Calculated properties

r2SCAN with HSE06 band edges run on BeZn3Se4 (I-42m), point defect Se_i finished: (+2/+1) double donor level above the valence band = 0.14 eV, (+2/+1) double donor level below the conduction band = 2.84 eV, (+1/0) donor level above the valence band = 0.46 eV, (+1/0) donor level below the conduction band = 2.52 eV, (0/−2) transition level above the valence band = 2.94 eV, (0/−2) transition level below the conduction band = 0.04 eV
HSE run on 15R-silicon carbide, point defect Si_i (remark: further charges may be stable) finished: (+4/+2) transition level above the valence band = 1.13 eV, (+4/+2) transition level below the conduction band = 1.73 eV, (+2/0) transition level above the valence band = 2.41 eV, (+2/0) transition level below the conduction band = 0.44 eV
r²SCAN run on diamond cubic silicon, nearest-neighbor v_Si–Al_Si pair (remark: at or just beyond a band edge in HSE06) finished: (−2/−3) triple acceptor level above the valence band = 0.97 eV
r2SCAN with HSE06 band edges run on RuGa2 (Fddd), Si on Ga's site finished: (+1/0) donor level above the valence band = 0.58 eV, (+1/0) donor level below the conduction band = 0.01 eV
r2SCAN with HSE06 band edges run on Ga2Ag2SeS3 (C2), vanadium substituting for Ga finished: (+2/+1) double donor level above the valence band = 0.04 eV, (+2/+1) double donor level below the conduction band = 1.99 eV, (+1/0) donor level above the valence band = 0.68 eV, (+1/0) donor level below the conduction band = 1.35 eV
HSE run on BeGeN2 (I-42d), point defect Ge_N finished: (+3/+2) triple donor level above the valence band = 0.96 eV, (+3/+2) triple donor level below the conduction band = 3.50 eV, (+2/+1) double donor level above the valence band = 1.04 eV, (+2/+1) double donor level below the conduction band = 3.42 eV, (+1/0) donor level above the valence band = 1.88 eV, (+1/0) donor level below the conduction band = 2.58 eV
r2SCAN with HSE06 band edges run on RbSn2P3O12 (R-3), point defect Sb_Sn, site 6c at 0 0 0.34 (remark: further charges may be stable) finished: (+1/−1) transition level above the valence band = 3.88 eV, (+1/−1) transition level below the conduction band = 1.82 eV
HSE run on baddeleyite (zirconia), nearest-neighbor O_i–Ta_Zr pair (remark: Ta_Zr–O_i(+1) is lower with its parts further apart) finished: (+2/+1) double donor level above the valence band = 1.01 eV, (+2/+1) double donor level below the conduction band = 4.20 eV, (+1/−1) transition level above the valence band = 2.15 eV, (+1/−1) transition level below the conduction band = 3.06 eV
r2SCAN+rVV10 with HSE06 band edges run on BiCa2F (P2_1/c), point defect O_Bi finished: (+1/0) donor level above the valence band = 1.00 eV, (+1/0) donor level below the conduction band = 0.56 eV, (0/−1) acceptor level above the valence band = 1.13 eV, (0/−1) acceptor level below the conduction band = 0.43 eV
r2SCAN with HSE06 band edges run on BeCdS2 (I-42d), point defect v_Cd (remark: further charges may be stable) finished: (+4/+2) transition level above the valence band = 0.09 eV, (+4/+2) transition level below the conduction band = 3.43 eV, (+2/0) transition level above the valence band = 0.69 eV, (+2/0) transition level below the conduction band = 2.84 eV, (−1/−2) double acceptor level above the valence band = 1.41 eV, (−1/−2) double acceptor level below the conduction band = 2.11 eV
r2SCAN with HSE06 band edges run on MoPr2B2O9 (P-1), point defect v_O, site 2i at 0.36 0.06 0.38 (remark: further charges may be stable; 4f levels left out) finished: (+2/+1) double donor level above the valence band = 1.97 eV, (+2/+1) double donor level below the conduction band = 2.76 eV, (+1/0) donor level above the valence band = 3.33 eV, (+1/0) donor level below the conduction band = 1.40 eV
r2SCAN+rVV10 with HSE06 band edges run on Al2CaTe4 (P4/nbm), point defect Al_Ca finished: (+1/0) donor level above the valence band = 0.79 eV, (+1/0) donor level below the conduction band = 1.19 eV, (0/−1) acceptor level above the valence band = 1.00 eV, (0/−1) acceptor level below the conduction band = 0.98 eV
HSE run on Ga4CdAs4Se (R3m), point defect N_Se finished: (0/−1) acceptor level above the valence band = 0.04 eV, (0/−1) acceptor level below the conduction band = 1.07 eV
DD-RSH-CAM run on NbAg3S4 (P-43m), point defect v_S finished: (+1/0) donor level above the valence band = 0.19 eV, (+1/0) donor level below the conduction band = 3.20 eV, (0/−1) acceptor level above the valence band = 3.02 eV, (0/−1) acceptor level below the conduction band = 0.37 eV
r2SCAN+rVV10 with HSE06 band edges run on SiSeS (C2/m), point defect N_Se (remark: further charges may be stable) finished: (0/−1) acceptor level above the valence band = 1.41 eV, (0/−1) acceptor level below the conduction band = 1.73 eV
r2SCAN with HSE06 band edges run on Pb2(BO3)Br (P321), Se on Br's site finished: (+3/+1) transition level above the valence band = 0.36 eV, (+3/+1) transition level below the conduction band = 3.93 eV, (+1/0) donor level above the valence band = 0.89 eV, (+1/0) donor level below the conduction band = 3.40 eV, (0/−1) acceptor level above the valence band = 1.34 eV, (0/−1) acceptor level below the conduction band = 2.95 eV
HSE run on Zn2Rb2AsP (P-6m2), point defect v_Rb finished: (0/−1) acceptor level above the valence band = 0.05 eV, (0/−1) acceptor level below the conduction band = 1.13 eV
r2SCAN+rVV10 with HSE06 band edges run on silver aluminum telluride (AgAlTe2) (I-42d), point defect Mg_Al finished: (0/−1) acceptor level above the valence band = 0.07 eV, (0/−1) acceptor level below the conduction band = 2.05 eV
HSE run on Ga2Sr3P4 (C2/c), point defect v_Ga finished: (+3/+1) transition level above the valence band = 0.25 eV, (+3/+1) transition level below the conduction band = 1.52 eV, (+1/−3) transition level above the valence band = 0.83 eV, (+1/−3) transition level below the conduction band = 0.95 eV
DD-RSH-CAM run on ordered MgTe0.5Se0.5 (I-42d), point defect v_Te finished: (+2/0) transition level above the valence band = 2.34 eV, (+2/0) transition level below the conduction band = 1.68 eV, (0/−1) acceptor level above the valence band = 3.56 eV, (0/−1) acceptor level below the conduction band = 0.46 eV, (−1/−2) double acceptor level above the valence band = 3.98 eV, (−1/−2) double acceptor level below the conduction band = 0.04 eV
r2SCAN with HSE06 band edges run on LiAg2PS4 (I-42m), F on S's site finished: (+1/−1) transition level above the valence band = 1.26 eV, (+1/−1) transition level below the conduction band = 1.50 eV
DD-RSH-CAM run on Al2BeSiN4 (I-42m), point defect Li_Be (remark: further charges may be stable) finished: (0/−1) acceptor level above the valence band = 1.62 eV, (0/−1) acceptor level below the conduction band = 4.04 eV
HSE run on BiAg3O3 (I4_1), point defect v_O, site 8b at 0.04 0.91 0.66 finished: (+2/+1) double donor level above the valence band = 0.92 eV, (+2/+1) double donor level below the conduction band = 1.70 eV, (+1/0) donor level above the valence band = 0.94 eV, (+1/0) donor level below the conduction band = 1.67 eV
r2SCAN+rVV10 with HSE06 band edges run on Ba2GeTe2Se2 (P2_1/m), point defect Fe_Ge finished: (0/−1) acceptor level above the valence band = 0.56 eV, (0/−1) acceptor level below the conduction band = 0.99 eV